| formula | system | method | remark | initial-state part of the O 1s CLS referenced to the defect-free amorphous SiO₂ mean line on the channel's upper face [eV] | ΔE_FS(O 1s) relative to the mean line in defect-free amorphous SiO₂ on the channel's upper face [eV] |
|---|---|---|---|---|---|
| Hf₀.₅Zr₀.₅O₂ on Si(001) with an interfacial SiO₂ layer | O atom (bonded to 2 Si at 1.64 to 1.67 Å with an angle of 141°; 3.4 Å from the defect's centre; 1.0 Å into the amorphous SiO2 from the Si/SiO2 interface at the channel's upper face) at a Si dangling bond (backed by three Si) (charge 0; spin moment 1 μB; 0.6 Å into the Si from the Si/SiO2 interface at the channel's upper face) in a stack | PBEsol ΔSCF on HSE06 geometries | atoms' shifts narrowly missed their lab check; one small model of the interface | 0.08 | -0.82 |